Computed values

We ran HSE on Nb on Zr's site next to Sr on Zr's site in monoclinic ZrO2 (P21/c) (in its lowest form at each charge) (remark: the pair may not be bound; the supercell may bias an open shell's anisotropy; it may have changed its form; not checked against measurements) and found that its ΔE_form (-2% biaxial strain, (001) plane, q = -3, EF at VBM) is 787 meV.